Calculated properties

Within PBEsol, Hf2Ga3 (Fdd2, orthorhombic) (r2SCAN structure, axes c < a < b) is found to have a mean Fermi velocity of 4.36 ×10⁵ m/s.

MoCl5 adsorbed on a full inhibitor layer of acetic acid (bound by AcOH → C2H3O* + O* + ½ H2; 3.9 per nm²) on bare Mo(110) (1.54 nm² cell) was studied in transition-state theory on rev-vdW-DF2//r2SCAN+rVV10 (remark: not checked against measurements; with estimated vibrations), where its Arrhenius activation energy of molecular desorption (400 °C) equals 1.64 eV, its log10 of the rate constant of molecular desorption in s⁻¹ (250 °C) equals 2.2, its log10 of the rate constant of molecular desorption in s⁻¹ (400 °C) equals 5.8 and its log10 of the rate constant of molecular desorption in s⁻¹ (550 °C) equals 8.0.

A hydrogen–nitrogen defect pair (H(i)–N(i)) in monoclinic hafnium dioxide (net spin 0 μB at charge +2 and 1 μB at charge +1, in a metastable form at charge +1) was studied in r²SCAN (remark: a lower electronic state was found; one charge is never the lowest (negative U); one vibration describes it poorly; such values missed their lab check), where its Huang Rhys factor (charge +2, from the geometry of charge +1) equals 27, its effective phonon energy (charge +2, along the +2/+1 configuration coordinate) equals 71 meV and its effective phonon energy (charge +1, along the +2/+1 configuration coordinate) equals 65 meV.

Within HISS, hydrogen interstitial defect in amorphous In-Ga-Zn oxide of metal composition In:Ga:Zn = 3:1:1 (remark: a learned potential made the glass; not checked against measurements; some of its traps are shallow in r2SCAN, and may ionise in a larger cell) is found to have a standard deviation over sites of the transition level (+1/-1) of 0.22 eV and a standard deviation over sites of the transition level (+1/-1, after any downhill hop at each charge) of 0.22 eV.